Calculated properties

compound & case & functional & remark & bond length O-Zn [Å] & bond length O-In [Å] & bond length O-Ga [Å] \\
\hline
bare amorphous InGaZnO$_4$ substrate & surface O atom (bonded to Zn, In and Ga; 2.3 Å below the adsorbate-free surface's top heavy atom) beside intact adsorbed SiMe3(NHSiMe3), surface coverage 0.86 nm⁻² & r2SCAN+rVV10 & one small patch, and a learned potential made the glass; a bond of the surface opens & 1.98 & 2.07 & 2.09 \\